DFT results

At the MS0 level, neutral Te on the Ca site (TeCa) in rhombohedral Y3LaCa3Te8 (R-3m) (calculated in a cell of 30 atoms) (remark: doubtful: the cell, or its vacuum, may be too small for this result) shows an electronic DOS in a window of about ±0.4 eV centered on the Fermi energy of 0.246 states/eV per atom.
At the HSE06 level, a B-on-C substitution (BC) (site 5 of 6) in trigonal Mo3TiSi2C6 (P3m1) (1 of 24 replaced) (remark: doubtful: the cells may differ in a second way, such as a distortion that only some of them made, so their differences needn't come from the stated change) shows an electronic DOS in a window of about ±0.4 eV centered on the Fermi energy of 0.283 states/eV per atom.
At the HSE06 level, Hf substituting for Y in YZnNiGe2 (I-4m2) (1 in 5) shows an electronic DOS in a window of about ±0.4 eV centered on the Fermi energy of 0.177 states/eV per atom.
At the r²SCAN+rVV10 level, an Ag-on-Ni substitution (AgNi) (site 3 of 3) in orthorhombic Ni4IrCa2Sb3 (C222) (1 of 12 replaced) shows an electronic DOS in a window of about ±0.4 eV centered on the Fermi energy of 0.743 states/eV per atom.
At the LDA level, a neutral Pt vacancy (VPt) (next to 4 Se and 2 Te) in monoclinic Pt5S2Se6Te2 (Cm) (calculated in a cell of 30 atoms) shows an electronic DOS in a window of about ±0.4 eV centered on the Fermi energy of 0.346 states/eV per atom.
At the PBEsol level, a neutral Y vacancy (VY) in rhombohedral SnAg3Y3Se8 (R-3m) (calculated in a cell of 30 atoms) shows an electronic DOS in a window of about ±0.4 eV centered on the Fermi energy of 0.438 states/eV per atom.
At the r2SCAN level, monoclinic CoCdLi2N2 (Cm) (remark: doubtful: a missing or small moment may come from starting with too little spin, or none) shows an electronic DOS in a window of about ±0.4 eV centered on the Fermi energy of 0.444 states/eV per atom, a Hill shear modulus of 32.25 GPa and a Young's modulus (Voigt–Reuss–Hill average) of 84.28 GPa.
At the PBEsol level, a Pd-on-Cu substitution (PdCu) (site 3 of 4) in monoclinic Cu8Y3Mg (Cm) (1 of 24 replaced) shows an electronic DOS in a window of about ±0.4 eV centered on the Fermi energy of 0.592 states/eV per atom.
According to BEEF-vdW, a Si-on-Ge substitution (SiGe) (5-fold site) in orthorhombic ZnIr4Ca2Ge3 (C222) (1 of 9 replaced) has an electronic DOS in a window of about ±0.4 eV centered on the Fermi energy of 0.372 states/eV per atom.
At the HSE03 level, hexagonal Ta5BGe3 (P63/mcm) shows an electronic DOS in a window of about ±0.4 eV centered on the Fermi energy of 0.367 states/eV per atom.
At the MS-B86bl level, 1T-NbTe2 (P-3m1) shows an electronic DOS in a window of about ±0.4 eV centered on the Fermi energy of 0.579 states/eV per atom.
At the MN15-L level, a S-on-P substitution (SP) in tetragonal Fe2YGeP (I4mm) (1 of 5 replaced) shows an electronic DOS in a window of about ±0.4 eV centered on the Fermi energy of 0.549 states/eV per atom.